formula; space group; system; theory; remark; result
Ta2NbWSe8; Pmm2; +3% biaxial strain in the (010) plane; rev-vdW-DF2; -; volume per atom 22.7 A^3/atom
BaHfSe₃; P6₃/mmc; using the BaTiSe₃ cell parameters; LAK; doubtful; density of states within about 0.2 eV of the Fermi energy 0.059 states/eV per atom
Zr4Cu4Si3Ge; Pm; -; DFT-PBEsol; -; volume per atom 15.3 A^3/atom
Ti₅Cu₆Al; Immm; -; DFT-PBEsol; -; B0 143 GPa
PdNiCuSb; Pmmm; -; DFT-HSE06; without LO-TO splitting; highest optical phonon frequency at Γ 212 1/cm
Ga₅Al₃Se₅S₃; P3m1; -; HSE12; -; calculated minimum direct energy gap 2.624 eV
Mo₄TiSSe₉; P3m1; -; DFT-HSE06; -; calculated bandgap energy 0.00 eV
CsMnF₆; R3̄m; -; mTASK; doubtful: the average over energy may be far from the value at the Fermi level itself, and can even change the other way; density of states within about 0.2 eV of the Fermi energy 0.921 states/eV per atom